Ca-doped m-HfO$_{2}$ (P21/c), 3.12 cat% Ca, with 1.56% compensating O vacancies, clamped to the polar phase's (001) plane at -2% biaxial strain, in its own lowest orientation, one quasi-random Hf31CaO63 cell
functional: DFT (PBEsol)
remark: not checked against measurements
direction-averaged clamped-strain static permittivity: 17.2
static ε$_{zz}$ at fixed strain, z along the film normal, the long axis along z and the twofold axis normal to z: 14.9
orientationally averaged ε$_{∞}$: 4.93
smallest principal component of the clamped static dielectric tensor: 14.5
intermediate principal value of the clamped static dielectric tensor: 18.1
largest eigenvalue of the static dielectric tensor at fixed strain: 18.9